Q: What does DFT-PBEsol give for the band of the scissor of NH2 bonded to Si (mixed with the scissor of NH2 bonded to Hf and Si; one mode per cell) at the reacting site after the step N-H* + N-HfCl3* → (N)2HfCl2* + HCl (earlier: HfCl4 binds at N-H and loses Cl as HCl) on (0001)-oriented β-Si3N4 with 6.0 NH2 and 6.0 NH surface species per nm² (cell area 1.5 nm²) (remark: not checked against measurements; another conformer than in r2SCAN+rVV10; the product may have lower forms)?
A: The IIR per cell (E ⊥ surface) is 27 km/mol.

Q: What does rev-vdW-DF2 give for the band of the antisymmetric Si-C stretch of CH3 bonded to Si (mixed with the rock of CH3 bonded to Si; one mode per cell) at the reacting site before the step O-SiMe3* + ZnEt2 → O-ZnEt* + SiMe3Et (earlier: SiMe3(NMe2) binds at O-H and loses NMe2 as HNMe2) on α-cristobalite SiO2(101) surface with 4.9 single silanol groups per nm² (cell area 1.6 nm²) (remark: not checked against measurements; less sure, as it couples to atoms that were held)?
A: The IIR per cell (E ⊥ surface) is 0.1 km/mol.

Q: What does rev-vdW-DF2 give for the band of the antisymmetric B-H stretch of BH3 bonded to Si (one mode per cell) at the reacting site after the step B2H6(g) → BH3* + BH3(g) (at two neighbouring top atoms (bare Si and bare Si)) on otherwise H-covered Si(111) (1.2 nm² cell) (remark: not checked against measurements; the product may have lower forms)?
A: The IIR per cell (E ⊥ surface) is 2.1 km/mol.

Q: What does DFT-PBEsol give for the band of the torsion of OH bonded to Ga (one mode per cell) at the reacting site before the step O-GaMe2* + H2O → O-GaMe(OH)* + CH4 (earlier: GaMe3 binds at O-H and loses Me as CH4) on amorphous InGaZnO4 with 6.9 OH/nm² (cell area 1.2 nm²) (remark: not checked against measurements; one small patch, and a learned potential made the glass; noisy force constants)?
A: The IIR per cell (E ⊥ surface) is 2.9 km/mol.

Q: What does DFT-PBEsol give for the band of the antisymmetric Hf-O stretch of O bonded to three Hf and Si (mixed with the skeletal bend at Si bonded to three Cl and two O; one mode per cell) at the reacting site after the step O-H* + SiCl4 → O-SiCl3* + HCl on hydroxyl-terminated monoclinic HfO2(-111) with 2.3 terminal and 2.3 bridged OH per nm² (cell area 1.3 nm²) (remark: not checked against measurements; the product may have lower forms; less sure, as it couples to atoms that were held; rough, from few k-points)?
A: The IR intensity per cell summed over both in-plane directions is 750 km/mol.